DFT results

Formula	Symmetry	System	Functional	Remark	Result
amorphous In-Ga-O with In:Ga = 3:1	-	O atom (of a hydroxyl; neighbours In at 2.08 Å (which has 5 O), In at 2.19 Å (6 O); H at 0.970 Å; 0.97 Å from the defect) at interstitial H (charge +1; as a hydroxyl; nearest metals In at 2.6 Å, In at 2.6 Å, Ga at 2.8 Å, In at 2.8 Å and In at 3.2 Å)	LAK with a full core hole on r²SCAN geometries	such values missed their lab check; a learned potential made the glass; includes a lasting rearrangement of the glass	O K-edge onset energy relative to that of the same atom in the defect-free cell 1.83 eV; centre-of-gravity shift of the O K-edge absorption spectrum with respect to the same atom in the defect-free cell 0.80 eV
cubic Co	#225	bound vacancy–fluorine pair, ferromagnetic	r²SCAN on rescaled RPBE geometries	not checked against measurements; this functional tends to overestimate metals' moments	log₁₀ c$_{v}$ for 50% F trapping at 100 °C (c$_{v}$ in vacancies per host atom) -31.0; log₁₀ c$_{v}$ for 50% F trapping at 400 °C (c$_{v}$ in vacancies per host atom) -17.9; log₁₀ c$_{v}$ for 50% F trapping at 800 °C (c$_{v}$ in vacancies per host atom) -11.9
O(2×2)/Ru(0001) surface with hcp-site O at 1/4 ML coverage	-	C atom (bonded to 3 H and C; C-C 1.52 Å) of intact adsorbed SiMe3(NEt2), coverage 0.99 per nm²	r²SCAN ΔSCF on r²SCAN+rVV10 geometries	not checked against measurements	initial-state part of the C 1s shift (relative to C bonded to 3 H and C in gaseous SiMe3(NEt2), after adding the adsorbate-free surface's work function) 1.15 eV
otherwise H-terminated Si(001)-2×1	-	band of the scissor of GeH2 bonded to two Si (one mode per cell) at the reacting site before the step Cl* + H* → HCl(g) (with one atom from each of two neighbouring top atoms that aren't dimerised (SiH-Cl and GeH-H); each site atom also has an outer H), 2.4 nm² cell	rev-vdW-DF2	-	ν̃_harm 810 cm⁻¹